Calculated properties

DFT-r2SCAN run on YMo2SiC [Cmcm] finished: shear modulus = 75.2 GPa, Young's modulus = 197 GPa, Poisson ratio = 0.31, density = 6.61 g/cm³, hydrostatic bulk modulus = 169 GPa, universal anisotropy index = 0.87
r2SCAN+rVV10 run on CsHoS₂ [R-3m] finished: shear modulus = 29.9 GPa, Young's modulus = 74.5 GPa, Poisson ratio = 0.25, density = 5.33 g/cm³, hydrostatic bulk modulus = 48.9 GPa, universal anisotropy index = 0.64
DFT-r2SCAN run on Na₄IrO₄ [I4/m] finished: shear modulus = 28.6 GPa, Young's modulus = 72.6 GPa, Poisson ratio = 0.27, density = 4.87 g/cm³, hydrostatic bulk modulus = 52.3 GPa, universal anisotropy index = 0.68
DFT-r2SCAN run on ZnAl₃ [R-3m] finished: shear modulus = 38.8 GPa, Young's modulus = 102 GPa, Poisson ratio = 0.31, density = 3.89 g/cm³, hydrostatic bulk modulus = 91.8 GPa, universal anisotropy index = 0.07
DFT-r2SCAN run on Zr4RhPd [P4/mmm] finished: shear modulus = 48.5 GPa, Young's modulus = 130 GPa, Poisson ratio = 0.34, density = 8.08 g/cm³, hydrostatic bulk modulus = 134 GPa, universal anisotropy index = 0.27
DFT-r2SCAN run on MoZnAl2 [I4/mmm] finished: shear modulus = 114 GPa, Young's modulus = 274 GPa, Poisson ratio = 0.20, density = 6.11 g/cm³, hydrostatic bulk modulus = 154 GPa, universal anisotropy index = 0.67
DFT-r2SCAN run on Nb₂Ru₃Pt₃ [Pmmm] finished: shear modulus = 171 GPa, Young's modulus = 430 GPa, Poisson ratio = 0.25, density = 14.9 g/cm³, hydrostatic bulk modulus = 290 GPa, universal anisotropy index = 0.33
r2SCAN+U run on Na₂Ba₆Mn₂Ru₂O₁₇ [P6₃/mmc] finished: shear modulus = 40.6 GPa, Young's modulus = 104 GPa, Poisson ratio = 0.28, density = 5.54 g/cm³, hydrostatic bulk modulus = 80.0 GPa, universal anisotropy index = 0.13
r2SCAN+rVV10 run on Rb₃TlO₂ [Pmmn] finished: shear modulus = 9.5 GPa, Young's modulus = 24.3 GPa, Poisson ratio = 0.28, density = 5.06 g/cm³, hydrostatic bulk modulus = 17.8 GPa, universal anisotropy index = 0.42
r2SCAN+rVV10 run on La₄AsTeSe₂ [P2/m] finished: shear modulus = 37.0 GPa, Young's modulus = 94.3 GPa, Poisson ratio = 0.27, density = 6.37 g/cm³, hydrostatic bulk modulus = 69.6 GPa, universal anisotropy index = 2.2
r2SCAN+rVV10 run on BaSrMgAsP [Cmc2₁] finished: shear modulus = 27.6 GPa, Young's modulus = 68.3 GPa, Poisson ratio = 0.24, density = 4.06 g/cm³, hydrostatic bulk modulus = 41.7 GPa, universal anisotropy index = 0.50
DFT-r2SCAN run on Ta₂C [Pnma] finished: shear modulus = 159 GPa, Young's modulus = 400 GPa, Poisson ratio = 0.26, density = 15 g/cm³, hydrostatic bulk modulus = 274 GPa, universal anisotropy index = 0.14; vs measured: Ta2C (hexagonal): density = 15 g/cm³ (theoretical)
r2SCAN+rVV10 run on CaSnSe₂ [P4/mmm] finished: shear modulus = 31.1 GPa, Young's modulus = 78.5 GPa, Poisson ratio = 0.26, density = 4.98 g/cm³, hydrostatic bulk modulus = 55.1 GPa, universal anisotropy index = 1.6
DFT-r2SCAN run on Sr₂Zr₇O₁₆ [R-3] finished: shear modulus = 92.2 GPa, Young's modulus = 237 GPa, Poisson ratio = 0.29, density = 5.57 g/cm³, hydrostatic bulk modulus = 187 GPa, universal anisotropy index = 0.14
r2SCAN+rVV10 run on C₂₀H₄₀N₄P₂ [P-1] finished: shear modulus = 5.8 GPa, Young's modulus = 14.8 GPa, Poisson ratio = 0.28, density = 1.20 g/cm³, hydrostatic bulk modulus = 10.8 GPa, universal anisotropy index = 1.3
DFT-r2SCAN run on BaAg [Cmcm] finished: shear modulus = 10.9 GPa, Young's modulus = 28.3 GPa, Poisson ratio = 0.29, density = 5.59 g/cm³, hydrostatic bulk modulus = 22.7 GPa, universal anisotropy index = 0.33; vs measured: BaAg (FeB type, Pnma): density = 5.68 g/cm³ (X-ray diffraction)
DFT-r2SCAN run on CaY2Au6 [P6/mmm] finished: shear modulus = 13.0 GPa, Young's modulus = 37.3 GPa, Poisson ratio = 0.43, density = 11.8 g/cm³, hydrostatic bulk modulus = 77.2 GPa, universal anisotropy index = 6.9
r2SCAN+U run on K2NiF4-type Sr₂FeO₄ finished: shear modulus = 70.8 GPa, Young's modulus = 179 GPa, Poisson ratio = 0.26, density = 5.30 g/cm³, hydrostatic bulk modulus = 126 GPa, universal anisotropy index = 0.05
DFT-r2SCAN run on GdOs2Si2 [I4/mmm] finished: shear modulus = 90.9 GPa, Young's modulus = 231 GPa, Poisson ratio = 0.27, density = 11.7 g/cm³, hydrostatic bulk modulus = 171 GPa, universal anisotropy index = 0.17
DFT-r2SCAN run on Pt₂SnSb₃ [Pm] finished: shear modulus = 51.2 GPa, Young's modulus = 133 GPa, Poisson ratio = 0.30, density = 10.2 g/cm³, hydrostatic bulk modulus = 109 GPa, universal anisotropy index = 1.2
DFT-r2SCAN run on Rb₆Ge₂O₇ [P2₁/c] finished: shear modulus = 17.6 GPa, Young's modulus = 45.7 GPa, Poisson ratio = 0.30, density = 4.18 g/cm³, hydrostatic bulk modulus = 37.3 GPa, universal anisotropy index = 0.13
DFT-r2SCAN run on Ti₃P [P4₂/n] finished: shear modulus = 87.2 GPa, Young's modulus = 219 GPa, Poisson ratio = 0.26, density = 4.72 g/cm³, hydrostatic bulk modulus = 150 GPa, universal anisotropy index = 0.01; vs measured: density = 4.64 g/cm³ (X-ray)
DFT-r2SCAN run on MgAlB₄ [P6/mmm] finished: shear modulus = 142 GPa, Young's modulus = 338 GPa, Poisson ratio = 0.18, density = 2.94 g/cm³, hydrostatic bulk modulus = 174 GPa, universal anisotropy index = 2.8
r2SCAN+rVV10 run on N [R-3c] finished: shear modulus = 1.3 GPa, Young's modulus = 3.5 GPa, Poisson ratio = 0.32, density = 1.15 g/cm³, hydrostatic bulk modulus = 3.2 GPa, universal anisotropy index = 0.12; vs measured: bulk modulus = 2.98 GPa (hexagonal ε, high-pressure phase, extrapolated to zero pressure, diamond anvil XRD); N2 (solid): density = 1027 kg/m³ (20 K)